{"formula": "freestanding (112)-oriented tetragonal Hf₀.₅Zr₀.₅O₂ (P42/nmc) thin film with a thickness of 8 cation layers", "case": "indexed on a 3.6 × 3.6 × 5.2 Å cell, Hf and Zr in alternate planes, with 1 × (O replaced by NH) on each face per 37 Å² cell", "xc": "r²SCAN+rVV10", "remark": "not checked against measurements; it may have no barrier to the lower form; only metastable", "mean cation–anion bond length in cation layer 1 (numbered from the surface, average of the two faces) [Å]": 2.107, "mean cation–anion bond length in cation layer 2 (numbered from the surface, average of the two faces) [Å]": 2.131, "mean cation–anion bond length in cation layer 3 (numbered from the surface, average of the two faces) [Å]": 2.170, "mean cation–anion bond length in cation layer 4 (numbered from the surface, average of the two faces) [Å]": 2.135}